Calculated properties

With DFT-PBEsol, we obtain for FeNi2Al4 intermetallic (No. 139) a N(E) within ~0.2 eV of EF of 0.549 states/eV per atom, a spin polarisation near the Fermi level of 6.81 % and a largest local magnetic moment (spin contribution) of 0.525 μB.

Calculations on the rubidium vanadium bromide Rb2VBr5 (No. 107) with DFT (LDA) (remark: doubtful: the average over energy may be far from the value at the Fermi level itself, and can even change the other way) yield a N(E) within ~0.2 eV of EF of 0.905 states/eV per atom.

Calculations on Au2InSn4 intermetallic (No. 166) with optB88-vdW (remark: doubtful) yield a N(E) within ~0.2 eV of EF of 0.438 states/eV per atom.

With DFT-PBEsol, we obtain for Ag4Mg5Tl intermetallic (No. 123) (+4.5% biaxial strain parallel to (001), zero out-of-plane strain) a N(E) within ~0.2 eV of EF of 0.317 states/eV per atom and a mean in-plane normal stress in the tension-positive convention of 4.734 GPa.

With DFT-r2SCAN, we obtain for YIrAl intermetallic (No. 189) a N(E) within ~0.2 eV of EF of 0.677 states/eV per atom.

Calculations on the barium vanadium sulfide BaVS3 (No. 221) with DFT (LDA) yield a N(E) within ~0.2 eV of EF of 0.562 states/eV per atom and a spin polarisation near the Fermi level of 16.05 %.

Calculations on the ruthenium iodide RuI3 (No. 193) with rMS-RPBEl yield a N(E) within ~0.2 eV of EF of 0.987 states/eV per atom.

Calculations on the titanium tungsten nickel silicide TiW2NiSi4 (No. 6) (+1.2% [010] uniaxial strain) with DFT-r2SCAN yield a N(E) within ~0.2 eV of EF of 0.611 states/eV per atom.

Calculations on NiAs-type NbS (P63/mmc) (-2.25% uniaxial strain along [11-20], other dimensions held) with DFT (LDA) yield a N(E) within ~0.2 eV of EF of 0.667 states/eV per atom and an average electron speed at the Fermi level of 5.162 10⁵ m/s.

With DFT (LDA), we obtain for the tungsten nickel phosphide WNiP (No. 189) a N(E) within ~0.2 eV of EF of 0.700 states/eV per atom.

With DFT-PBEsol, we obtain for Sc2TiCu intermetallic (No. 123) (-0.5% [001] uniaxial strain) a N(E) within ~0.2 eV of EF of 1.104 states/eV per atom, an average electron speed at the Fermi level of 2.513 10⁵ m/s, a strain energy of 0.045 meV atom⁻¹ and a tension-positive uniaxial stress of -0.290 GPa.

With DFT-r2SCAN, we obtain for W3Pb intermetallic (No. 223) (+1.5% equibiaxial strain in (111)) a N(E) within ~0.2 eV of EF of 0.581 states/eV per atom, a strain energy of 6.803 meV atom⁻¹ and a mean in-plane normal stress in the tension-positive convention of 3.965 GPa.